Compound	Symmetry	Case	Functional	Result
Hf5Co2Pt	#69	-	DFT-r2SCAN	density of states N(E) averaged over approximately E_F ± 0.4 eV 0.974 states/eV per atom
Hf2TaAu	P4/mmm	(110) surface, 4.7 Å film	DFT-r2SCAN	vacuum work function 4.05 eV